Computed values

We ran HISS on Va_Y× in LaYSbTe in R3m, No. 160 (28-atom simulation cell) and found that its mean density of states in a window of roughly ±0.4 eV centred on E_F is 0.283 states/eV per atom.
We ran r²SCAN on As_O (site 3 of 3) in La₃SnO₃ in P1̄, No. 2 (on 1 of 12 sublattice sites) and found that its mean density of states in a window of roughly ±0.4 eV centred on E_F is 0.192 states/eV per atom.
When a neutral Si-on-Ta antisite (9-fold site) in Ta2Si in Pnma (24-atom cell) is calculated with HISS, the mean density of states in a window of roughly ±0.4 eV centred on E_F is 0.279 states/eV per atom.
We ran N12 on Si_Ge in L21 FeCo₂Ge (on 1 of 8 sublattice sites) and found that its mean density of states in a window of roughly ±0.4 eV centred on E_F is 1.276 states/eV per atom, its DOS spin polarization near E_F is -68.62 %, its M_tot per cell is 40.91 Bohr magnetons and its largest local magnetic moment (spin contribution) is 2.623 Bohr magnetons.